Simulation summary

Crystal  Case  Method  Remark  Work function at an adsorbate density of 2.8 nm⁻² [eV]  Bader net charge per adsorbed species (mean) at 2.8/nm² [e]  Work function at an adsorbate density of 4.3 nm⁻² [eV]  Bader net charge per adsorbed species (mean) at 4.3/nm² [e]  Work function at an adsorbate density of 5.7 nm⁻² [eV]  Bader net charge per adsorbed species (mean) at 5.7/nm² [e]
an adlayer of NH2 on Al/Cu-terminated θ-CuAl2(101)  1.41 nm² cell  rev-vdW-DF2  the surface itself rearranges  3.48  -0.81  3.00  -0.84  2.60  -0.83